| crystal | space group | case | functional | remark | result |
|---|---|---|---|---|---|
| (110) ordered HgIn0.5GaAl0.5S4 surface | C2/m | - | HSE06, as a correction to r2SCAN+rVV10 | - | HSE06 E_vac − E_VBM at the most stable surface 6.71 eV; electron affinity (EA) from the HSE06 hybrid functional 4.79 eV |
| (12-1) RaGe2O5 surface | P-1 | - | HSE06, as a correction to r2SCAN | a learned potential puts a cut that couldn't be used 0.07 J/m² lower | HSE06 E_vac − E_VBM at the most stable surface 6.95 eV; electron affinity (EA) from the HSE06 hybrid functional 2.37 eV |
| Ac2GaN3 | P21/c | (100) surface | HSE06, as a correction to r2SCAN+rVV10 | about 1.4 eV more on a face of like energy | HSE06 E_vac − E_VBM at the most stable surface 2.49 eV; electron affinity (EA) from the HSE06 hybrid functional 0.01 eV |
| (0001) PbHg2S2O6F8 surface | P-3 | - | HSE06, as a correction to r2SCAN+rVV10 | - | HSE06 E_vac − E_VBM at the most stable surface 9.16 eV; electron affinity (EA) from the HSE06 hybrid functional 5.89 eV |
| (100) Cs4MgSe3 surface | P-1 | - | HSE06, as a correction to r2SCAN+rVV10 | about 0.8 eV less on a face of like energy | HSE06 E_vac − E_VBM at the most stable surface 4.05 eV; electron affinity (EA) from the HSE06 hybrid functional 0.97 eV |
| (010) InAl2As3 surface | Cc | - | HSE06, as a correction to r2SCAN+rVV10 | - | HSE06 E_vac − E_VBM at the most stable surface 5.60 eV; electron affinity (EA) from the HSE06 hybrid functional 3.54 eV |
| In2(NH2)S2Cl | Pmmn | (001) surface | HSE06, as a correction to r2SCAN+rVV10 | - | HSE06 E_vac − E_VBM at the most stable surface 7.02 eV; electron affinity (EA) from the HSE06 hybrid functional 4.71 eV |
| (102) FeZr4Ru3Te4 surface | I-42m | - | HSE06, as a correction to r2SCAN+rVV10 | - | HSE06 E_vac − E_VBM at the most stable surface 3.86 eV; electron affinity (EA) from the HSE06 hybrid functional 2.06 eV |
| (0001) MgWMoN4H2 surface | P3m1 | - | HSE06, as a correction to r2SCAN+rVV10 | - | HSE06 E_vac − E_VBM at the most stable surface 2.10 eV; electron affinity (EA) from the HSE06 hybrid functional 0.69 eV |
| (100) Hg2SO3F4 surface | P21/c | - | HSE06, as a correction to r2SCAN+rVV10 | - | HSE06 E_vac − E_VBM at the most stable surface 9.29 eV; electron affinity (EA) from the HSE06 hybrid functional 6.14 eV |
| (001) Cd5(SH)2S3Br2 surface | P21/m | - | HSE06, as a correction to r2SCAN+rVV10 | - | HSE06 E_vac − E_VBM at the most stable surface 7.79 eV; electron affinity (EA) from the HSE06 hybrid functional 5.75 eV |
| (0001) benitoite-type TlGe3TaO9 surface | - | - | HSE06, with the vacuum from r2SCAN | - | HSE06 E_vac − E_VBM at the most stable surface 7.41 eV |
| RbNb3O7(O2) | C2/m | (100)-oriented surface | HSE06, as a correction to r2SCAN | - | HSE06 E_vac − E_VBM at the most stable surface 5.61 eV; electron affinity (EA) from the HSE06 hybrid functional 1.99 eV |
| K2Sr8Te9 | R-3m | (0001) surface | HSE06, as a correction to r2SCAN+rVV10 | - | HSE06 E_vac − E_VBM at the most stable surface 1.59 eV; electron affinity (EA) from the HSE06 hybrid functional -0.89 eV |
| RbTa3O7(O2) | C2/m | (100)-oriented surface | HSE06, as a correction to r2SCAN | - | HSE06 E_vac − E_VBM at the most stable surface 5.48 eV; electron affinity (EA) from the HSE06 hybrid functional 1.45 eV |
| Ag2Bi2SeS3 | Imm2 | (010) surface | HSE06, as a correction to r2SCAN+rVV10 | the crystal distorts in a learned potential | HSE06 E_vac − E_VBM at the most stable surface 4.51 eV; electron affinity (EA) from the HSE06 hybrid functional 4.04 eV |